Simulation summary

PBE0-D3(BJ)//ωB97X-D3(BJ) predicts that the gas-phase dissociative ionization e⁻ + MnH(CO)3 → MnH(CO)2 + CO⁺ + 2 e⁻ (remark: not checked against measurements; a ground state's spin is unsure) has a thermochemical threshold energy at 0 K of 15.05 eV.
r2SCAN-D4//PBE0-D3(BJ) gives the gas-phase reaction In(CH2Ph)Cl2 → InCl2 + CH2Ph (remark: not checked against measurements) a bond dissociation enthalpy at 298 K of 180.9 kJ/mol.
RPBE + Boltzmann transport gives Mg<sub>2</sub>Ni<sub>3</sub>P [No. 166] (remark: the same calculation in r2SCAN missed its lab check) a phonon-limited resistivity at 295 K (along a) of 29.6 μΩ cm, a phonon-limited resistivity at 295 K (along c) of 11.0 μΩ cm and a phonon-limited resistivity at 295 K (averaged over directions) of 18.9 μΩ cm.
harmonic transition-state theory on rev-vdW-DF2 predicts that the reaction Ru(CH2CHCH2)(CH2CCH2)(cod)* → Ru(CH2CHCH2)(cod)* + CH2CCH2* on Ru(0001) (cod: 1,5-cyclooctadiene) (remark: this method missed its lab check on barriers; the barrier may be far too high, as the path may not begin at the reactant's lowest pose) has a log10 of the backward rate constant in s⁻¹ (300 °C, per site at unit coverages) of 4.1.
DFT-PBEsol predicts that wurtzite GaN with Sc on 33.3% of the cation sites (stress-free, one quasi-random Ga32Sc16N48 cell, single domain) (remark: not checked against measurements) has a piezoelectric constant e33 of 1.71 C/m², a piezoelectric constant e31 of -0.54 C/m², a piezoelectric constant e15 of -0.25 C/m² and a piezoelectric constant e31,f of a clamped film of -1.47 C/m².
transition-state theory on rev-vdW-DF2//r2SCAN+rVV10 predicts that the reaction AlMe2(OiPr) → AlCH3* + CH3* + C3H7O* (in which further bonds part too; AlMe2(OiPr) = isopropoxodimethylaluminium) on clean Co(0001) surface (0.84 nm² supercell, gas pressure 10 Pa) (remark: this method missed its lab check on sticking probabilities; a higher saddle may lie on the way; a lower path may exist; other bonds change too; with estimated vibrations) has a log10 of the rate constant of the reaction from the adsorbed state in s⁻¹ (250 °C) of 5.0.
TASK gives interstitial H near the interface of nitrided SiO2 on 4H-SiC(11-20) (5.3 Å into the 4H-SiC from interface 2, bonded to 1 C + 1 Si at charge +1, bonded to 4 Si at charge -1) (remark: one site in one model; shallow levels aren't counted; its depth differs with its charge) a stable charge with the Fermi level at the VBM of 4H-SiC of 1 e and a stable charge with the Fermi level at the CBM of 4H-SiC of -1 e.
transition-state theory on HSE06-D3(BJ)//r2SCAN+rVV10 gives dichlorobis(cyclopentadienyl)hafnium adsorbed on amorphous Al<sub>2</sub>O<sub>3</sub> with 7.2 OH per 100 Å² of surface (1.11 nm² supercell, gas pressure 10 Pa) (remark: not checked against measurements; one patch of a glass that a learned potential made; the slab has a lower form) a log10 of the equilibrium fractional coverage by the intact molecule, ignoring reactions (250 °C) of -0.9.
RPBE//r2SCAN+rVV10 predicts that the reaction OH* + EtSH → SEt* + H2O (surface group's replacement) on α-cristobalite SiO2(101) with 4.9 single silanols per nm² (1.63 nm² cell) (remark: not checked against measurements) has an activation barrier (from the adsorbed state) of 1.66 eV, a transition-state energy (relative to the separated reactants) of 1.62 eV and a reverse barrier (from the adsorbed products) of 1.20 eV.
DFT-PBEsol predicts that interstitial O at the coincidence interface of NiAl(110) with bcc Ta(110) (Γ = 1/0.70 atoms/nm², 2:3 interface supercell, twisted by 0°, Ta lattice strained 0.1% and 0.1%) (remark: not checked against measurements; an idealized interface, with no sites tried inside the Ta) has a segregation energy from an interstitial site in bulk NiAl (negative if bound) (most stable site) of -3.69 eV.
transition-state theory on optB88-vdW//r2SCAN+rVV10 predicts that the reaction [C2H3O2]* + Hf(NEtMe)4 → NEtMe* + [C2H3O2]Hf(NEtMe)3 (Hf(NEtMe)4 = tetrakis(ethylmethylamido)hafnium) at a full inhibitor layer of acetic acid (bound by AcOH + NH2* → C2H3O2* + NH3; 4.3 per nm²), less one molecule per cell, on amorphous Si<sub>3</sub>N<sub>4</sub> with surface densities of 4.3 NH<sub>2</sub> and 4.3 NH per nm² (1.16 nm² supercell, gas pressure 10 Pa) (remark: not checked against measurements; crowded by its periodic images; from a constrained structure, not a true saddle; its edge-sharing tetrahedra may be unusually reactive; one patch of a glass that a learned potential made; the slab has a lower form; with estimated vibrations) has a log10 of the net rate per site in s⁻¹, ignoring competing reactions (150 °C) of -13.9, a log10 of the net rate per site in s⁻¹, ignoring competing reactions (250 °C) of -12.3 and a log10 of the net rate per site in s⁻¹, ignoring competing reactions (350 °C) of -11.2.
B2GP-PLYP-D3(BJ)//ωB97X-D3(BJ) predicts that the Sr⁺ + I + 2e⁻ channel of gas-phase SrI electron ionization (remark: not checked against measurements; the neutral has a lower form) has a thermochemical threshold energy at 0 K of 8.71 eV.
RPBE-D3//r2SCAN+rVV10 gives GaEt3 adsorbed on Si(111), with one CH3 on each top Si atom (0.87 intact molecules per nm²) (remark: not checked against measurements) an adsorption energy (negative if bound) of -0.55 eV.
DFT-r2SCAN predicts that titanium disilicide [No. 70] (structure type C54, axis convention c > a > b, shear plane (001), shear direction [010], other σ<sub>ij</sub> = 0) has a lowest phonon frequency (over a small supercell's wavevectors without the translations, negative if imaginary, at 14% shear strain) of 4.19 THz and a lowest phonon frequency (over a small supercell's wavevectors without the translations, negative if imaginary, at 21% shear strain) of 3.62 THz.
HSE06 + Boltzmann transport with a constant mean free path predicts that SrPdIn [No. 62] (at the r2SCAN equilibrium geometry, lattice constants ordered b < a < c) (remark: the same calculation in r2SCAN missed its lab check; so anisotropic that a polycrystal's value can lie far from the mean) has an apparent carrier density from the size of the mean Hall coefficient at 295 K of 10.3 ×10²² cm⁻³ and a Hall mobility at 295 K per nm of mean free path of 0.311 cm²/(V s).
CCSD(T)//PBE0-D3(BJ) predicts that the gas-phase reaction AlH2(NEt2) → AlH + HNEt2 (remark: not checked against measurements) has an activation enthalpy at 298 K (one step) of 272.1 kJ/mol.
DD-RSH-CAM gives a Nb<sub>Mo</sub> center in 2H-molybdenum ditelluride [No. 194] (remark: may be too deep; less sure for a partly filled d or f shell; this method missed its lab check) a transition level above valence band (0/-1) of 0.20 eV and a transition level below conduction band (0/-1) of 0.94 eV.
r2SCAN+rVV10//rev-vdW-DF2 gives Al(CH<sub>3</sub>)<sub>2</sub> on Al-terminated RuAl(100) with 22.3 Ru atoms per nm² preadsorbed (1.07 nm² of surface per periodic cell) (remark: the same calculation in rev-vdW-DF2 missed its lab check on clean surfaces; the program warned about an electronic state; an adsorbed state may be short-lived; the layer is metastable) a formation energy (against Al(s), CH4(g) and H2(g)) of -1.87 eV and a change in adsorption energy from the clean surface (positive if weaker) of -2.75 eV.
DFT (LDA) predicts that rock-salt AlN doped with 6.25 at.% B (cation basis) (fully relaxed Al<sub>45</sub>B<sub>3</sub>N<sub>48</sub> supercell, one special quasi-random structure) (remark: the same calculation in r2SCAN+rVV10 missed its lab check) has an energy relative to the wurtzite phase of 266.6 meV per formula unit.
HSE06 ΔSCF on r2SCAN+rVV10 geometries predicts that a C atom (in C2H5; bonded to 3 H and C) of reacted ZnEt2 (split into C2H5Zn (on O) and C2H5 (on In)) on bare, unpassivated amorphous InGaZnO<sub>4</sub> (adsorption density 0.86 nm⁻²) (remark: not checked against measurements; one small patch, and a learned potential made the glass; other products may be lower) has a core-level C 1s binding-energy shift (relative to C bonded to 3 H and C in gaseous ZnEt2) of 0.27 eV.
ωB97M-V//ωB97X-D3(BJ) gives gaseous SeH(NEtMe) (name: (ethylmethylamido)hydridoselenium) (remark: the ion is at best metastable) a change in the cation's energy on relaxing from the neutral's geometry of -1.28 eV.
HSE06 on r2SCAN geometries gives an In atom (with a share of the trapped electrons; neighbours O at 2.17, 2.18 and 2.19 Å; nearest metal In at 2.90 Å; 3.46 Å from the defect) at interstitial H (charge -1; as a hydroxyl; nearest metals Ga at 2.4 Å, In at 2.6 Å, In at 2.6 Å, Ga at 2.8 Å and In at 2.9 Å) in amorphous ternary oxide containing indium and gallium in a mole ratio of 2 to 1 (remark: such values missed their lab check, which had only other elements; a learned potential made the glass; metals trap two of the electrons, and in HSE06 such forms are almost never as stable as charge +1) a quadrupole coupling C_Q of ¹¹⁵In of -349 MHz and a field-gradient asymmetry η of 0.42.
r2SCAN+rVV10 predicts that a single Co adatom on W(1 ML, pseudomorphic)/Ta(110) (remark: this method missed its lab check on metal adatoms; the added element's arrangement is assumed) has an adsorption energy from the free atom (negative if bound) of -4.432 eV.
PBEsol + Boltzmann transport predicts that LuOs<sub>2</sub>Si<sub>2</sub> [No. 139] (remark: the same calculation in r2SCAN missed its lab check) has a phonon-limited resistivity at 373 K (along a) of 23.7 μΩ cm, a phonon-limited resistivity at 373 K (along c) of 18.8 μΩ cm and a phonon-limited resistivity at 373 K (averaged over directions) of 21.8 μΩ cm.